Calculated properties

Crystal & Symmetry & Functional & S$_{undoped}$(600 K) with DOS scattering [uV/K] & S$_{undoped}$(900 K) with DOS scattering [uV/K] \\
\hline
CdGeAsP & No. 24 & HSE06+SOC & -897 & -596 \\